First-principles data

GdSi2 (space group I41/amd), (105) surface | DFT (r2SCAN) | surface energy: 0.7 J m⁻²
GaPdMg4 (space group I422), (332) facet | DFT (r2SCAN) | surface energy: 0.9 J m⁻²
Sc8Ti9InB36 (space group R-3m), (10-14) surface | DFT (r2SCAN) | surface energy: 2.9 J m⁻²
Mo2N (space group I41/amd), (100) surface | r2SCAN+rVV10 | surface energy: 2.4 J m⁻²
HgMgTe2 (space group R3m), (11-20) facet | DFT (r2SCAN) | surface energy: 0.3 J m⁻²
InCdSbTe (space group R3m), (01-15) facet | r2SCAN+rVV10 (remark: may be polar) | surface energy: 0.6 J m⁻²
AlGeP (space group P3m1), (01-14) facet | r2SCAN+rVV10 (remark: may be polar) | surface energy: 1.2 J m⁻²
Sn16GaBe15P32 (space group P-4), (110) facet | DFT (r2SCAN) | surface energy: 0.9 J m⁻²
Cu6Pd6La (space group Immm), (130) facet | DFT (r2SCAN) | surface energy: 1.6 J m⁻²
BiSe2 (space group R-3m), (01-15) surface | r2SCAN+D4 | surface energy: 0.1 J m⁻²
NiNa2F4 (space group Pbam), (010) facet | DFT (r2SCAN) | surface energy: 0.7 J m⁻²
SnSi26C27 (space group F-43m), (111) surface | DFT (r2SCAN) (remark: may be polar) | surface energy: 3.8 J m⁻²
YMgCu10 (space group R3m), (0001) surface | DFT (r2SCAN) | surface energy: 1.4 J m⁻²
Cs2HfSe3 (space group Cmcm), (110) surface | r2SCAN+rVV10 | surface energy: 0.3 J m⁻²
CoFe4 (space group I4/m), (312) facet | DFT (r2SCAN) | surface energy: 2.8 J m⁻²
Fe2Co5 (space group C2/m), (112) surface | DFT (r2SCAN) | surface energy: 2.6 J m⁻²